DFT results

Crystal; Space group; Method; E_form [eV atom⁻¹]
LaCo6Ga6; Immm; r²SCAN; -0.27
BiAg₂SbSe₄; #119; r²SCAN; -0.23
ordered Ba₀.₅Sr₀.₅RhSn; #99; r²SCAN; -0.66
C38H20N4O2; P-1; r²SCAN+rVV10; 0.04
TiTa5Nb4; P4/mmm; r²SCAN; 0.02
Ta5V5Si6; Amm2; r²SCAN; -0.65
Ce₃Li₄Ge₄; #71; r²SCAN; -0.72
TcCa₂NaO₅; #71; r²SCAN; -2.37
Al₂MgB₂₈; #1; r²SCAN; -0.11
C₃₂H₃₆N₂; #2; r²SCAN+rVV10; -0.04
Ti2Mn3Al; P4/mmm; r²SCAN; -0.21
Zr₃YF₁₅; #2; r²SCAN; -4.14
Zn₆Au₃Ni; #11; r²SCAN; -0.18
MgZrPtZn; F-43m; r²SCAN; -0.72
Ca3Mg2Ag; P4/mmm; r²SCAN; -0.14
La3Au4Zn4; Immm; r²SCAN; -0.68